Calculated properties

When Pr2Sn3Bi [Cmmm] is calculated with r2SCAN (remark: 4f levels left out), the calculated VBM–CBM gap is 0.00 eV.
We ran r2SCAN on ZrNbTc [I4mm, no. 107] and found that its calculated VBM–CBM gap is 0.00 eV.
Measurements on Sr2Ta2O7 (Cmcm) find a band gap of 4.5 eV. When Sr2Ta2O7 [Cmcm, no. 63] is calculated with HSE06, the calculated VBM–CBM gap is 4.50 eV.
When natisite-type Li2TiSiO5 is calculated with GW (G0W0 from r2SCAN), the calculated VBM–CBM gap is 6.45 eV.
We ran HSE06 on KAsO3 [P-1, no. 2] and found that its calculated VBM–CBM gap is 5.37 eV.
We ran r2SCAN on Tb2PdAg [Fm-3m] (remark: 4f levels left out) and found that its calculated VBM–CBM gap is 0.00 eV.
We ran r2SCAN on La4WSi5O18 [P1] and found that its calculated VBM–CBM gap is 1.84 eV.
We ran an optimally tuned hybrid with spin-orbit coupling on LuYO3 [P3m1, no. 156] and found that its calculated VBM–CBM gap is 6.51 eV.
We ran r2SCAN on Ag2MgSnSe4 [I-4, no. 82] and found that its calculated VBM–CBM gap is 0.75 eV.
When SrTa4O11 [P6322, no. 182] is calculated with HSE06, the calculated VBM–CBM gap is 5.10 eV.
We ran HSE06 on Zn3Mn9O16 [P-4m2] and found that its calculated VBM–CBM gap is 2.92 eV.
We ran HSE06 on Nd3WO6(BO3) [P63, no. 173] (remark: 4f levels left out) and found that its calculated VBM–CBM gap is 4.96 eV.
We ran HSE06 on Cs2(NO2)(NO3) [Ima2, no. 46] and found that its calculated VBM–CBM gap is 4.19 eV.
When FePd9Ga2 [P4/mmm] is calculated with r2SCAN, the calculated VBM–CBM gap is 0.00 eV.
When Ba4In6O13 [Iba2] is calculated with HSEsol, the calculated VBM–CBM gap is 1.68 eV.
When BaAg2GeTe4 [I222, no. 23] is calculated with HSE06, the calculated VBM–CBM gap is 0.11 eV.